Within PET-OMat-S+D3(BJ) (machine-learned potential), OF2 (I4_1/amd) (at 1 gigapascals) (remark: without LO-TO splitting) is found to have a top optical phonon of 950 cm-1.
SiCl3 (R-3) (at 8 gigapascals) was studied in HSE06+BSE, where its binding energy of the lowest direct exciton equals 1.063 eV, its energy of the lowest bright exciton equals 5.113 eV and its refractive index at 589 nm with excitons equals 2.002.